Calculated properties

Crystal, Functional, Remark, Segregation energy relative to the same defect in bulk CuAl2 (negative = favourable) [eV]
diffusion of the pair of substitutional Mg and a vacancy on Al sites along the (211) twin boundary in θ-CuAl2, RPBE, not checked against measurements, -0.43